DFT results

polar orthorhombic HfO<sub>2</sub> (space group Pca2₁), film orientation (111), biaxial strain -1%, switching mode uniform, path with polar and spacer layers exchanged
functional: r2SCAN+rVV10
remark: not checked against measurements; another path to the same state is lower
energy barrier to polarisation reversal, ΔE<sub>b</sub>: 92.7 meV per formula unit

amorphous In-Zn mixed oxide with a molar In-to-Zn ratio of 1:2, O atom (bonded to 1 In and 3 Zn; 3.52 Å from the defect) at interstitial H (charge -1; as H on metal; nearest metals In at 1.9 Å, In at 1.9 Å, In at 3.1 Å, Zn at 3.1 Å and Zn at 3.2 Å)
functional: r2SCAN
remark: not checked against measurements; a learned potential made the glass; usually not the lowest form at this charge; without the cell's charged background, about 0.2 eV higher per unit of positive charge; with the core hole its sign may differ
O 1s BE shift (initial state only) vs. mean O BE of the defect-free film: 0.10 eV
defect-induced initial-state shift in the O 1s binding energy of the same atom: 0.05 eV